Computed values

Compound	Symmetry	Case	Theory	Remark	Result
wurtzite ZnS with 8.33% Mg on the cation sublattice	-	σ = 0, single SQS configuration, Zn44Mg4S48	r²SCAN+rVV10	-	density ρ 3.979 g/cm^3; effective polar phonon frequency perpendicular to the c axis 286 cm⁻¹; effective polar optical phonon frequency parallel to the c axis 282 cm⁻¹
monoclinic (P21/c) HfO2 with Ce on 6.25% of the cation sites	-	clamped to the polar phase's (111) plane at +3% biaxial strain, in its own lowest orientation, one quasi-random Hf30Ce2O64 cell	r²SCAN+rVV10	-	density ρ 10.127 g/cm^3; effective polar optical phonon frequency 325 cm⁻¹
tetragonal (P42/nmc) HfO2 with Sc on 6.25% of the cation sites and F on 3.12% of the anion sites	-	stress-free, one quasi-random Hf30Sc2O62F2 cell	r²SCAN+rVV10	-	density ρ 10.156 g/cm^3; effective polar optical phonon frequency 156 cm⁻¹
polar orthorhombic (Pca21) Hf0.5Zr0.5O2 with Sc on 6.25% of the cation sites and Ta on 6.25% of the cation sites	-	stress-free, one quasi-random Hf14Zr14Sc2Ta2O64 cell	r²SCAN+rVV10	-	density ρ 8.194 g/cm^3; effective polar optical phonon frequency 310 cm⁻¹
solid Mo2(iPr-amd)2(OAc)2	-	molecular crystal, sp. gr. P-1, Z(primitive) = 1	rev-vdW-DF2	-	density ρ 1.666 g/cm^3
moly disilicide	I4/mmm, #139	randomly distributed substitutional Si on Mo sites, Mo-site fraction 17%, overall site fraction 5.8/100	DFT-PBEsol	-	density ρ 5.74 g/cm^3; ΔV/V_0 vs. the defect-free crystal with equal site count (uncertainty ≥ 0.5 percentage points) 1.9 %
ZrO2 with the tetragonal P42/nmc structure	-	ε_xx = ε_yy = -3% referred to the polar phase's (101) plane, this phase's own lowest-energy orientation	r²SCAN+rVV10	-	density ρ 6.244 g/cm^3; effective polar optical phonon frequency 259 cm⁻¹
wurtzite GaN with 25% B on the cation sublattice	-	σ = 0, single SQS configuration, Ga36B12N48	r²SCAN+rVV10	-	density ρ 5.848 g/cm^3; effective polar phonon frequency perpendicular to the c axis 600 cm⁻¹; effective polar optical phonon frequency parallel to the c axis 525 cm⁻¹
polar orthorhombic (Pca21) ZrO2 with Y on 3.12% of the cation sites and V on 3.12% of the cation sites	-	stress-free, one quasi-random Zr30YVO64 cell	r²SCAN+rVV10	-	density ρ 5.939 g/cm^3; effective polar optical phonon frequency 290 cm⁻¹
Ca and Si co-doped wurtzite Al0.75Sc0.25N (2.08% and 2.08% of cation sites, respectively)	-	σ = 0, single SQS configuration, Al34Sc12SiCaN48	r²SCAN+rVV10	-	density ρ 3.359 g/cm^3; effective polar phonon frequency perpendicular to the c axis 619 cm⁻¹; effective polar optical phonon frequency parallel to the c axis 515 cm⁻¹
iridium monosilicide	Pnma, #62	randomly distributed substitutional Si on Ir sites, Ir-site fraction 24%, overall site fraction 12.0/100	DFT-PBEsol	a cell changed shape, which a film might not allow	density ρ 10.3 g/cm^3; ΔV/V_0 vs. the defect-free crystal with equal site count (uncertainty ≥ 0.5 percentage points) 3.4 %
solid B3N3H3Br3 (SMILES BrB1NB(Br)NB(Br)N1)	-	molecular solid, orthorhombic Pnma, 4 formula units per unit cell	rev-vdW-DF2	-	density ρ 2.689 g/cm^3; minimum cell length 4.039 Å; lattice constant along the cell axis of intermediate length 13.800 Å; largest of the lattice parameters a, b and c 14.058 Å; frequency of the lowest optical mode at the Γ point 13 cm⁻¹
tetragonal P42/nmc ZrO2 with Ti substituting 12.5% of the cations	-	σ = 0, single SQS configuration, Zr28Ti4O64	r²SCAN+rVV10	-	density ρ 5.843 g/cm^3; effective polar optical phonon frequency 213 cm⁻¹
tetragonal (P42/nmc) HfO2 with N on 3.12% of the anion sites and F on 3.12% of the anion sites	-	σ = 0, Hf32O60N2F2 supercell	r²SCAN+rVV10	the tetragonal cell is distorted, and is tetragonal only on average	density ρ 10.490 g/cm^3; effective polar optical phonon frequency 257 cm⁻¹
solid Hf(C14H20NSi2)(NMe2) (C14H20NSi2 has SMILES C[Si](C)([N-][Si](C)(C)[c-]1cccc1)[c-]1cccc1)	-	hypothetical molecular crystal built by substitution into the Zr analogue's structure, P21/c, 4 f.u. per primitive cell	rev-vdW-DF2	-	density ρ 1.755 g/cm^3; lattice parameter along the unique axis 26.846 Å
Hf0.5Zr0.5O2 (polar orthorhombic, Pca2_1) co-doped with La on 3.12% and Y on 3.12% of cation sites, with charge-compensating vacancies on 1.56% of the O sublattice	-	σ = 0, single SQS configuration, Hf15Zr15LaYO63	r²SCAN+rVV10	-	density ρ 8.076 g/cm^3; effective polar optical phonon frequency 300 cm⁻¹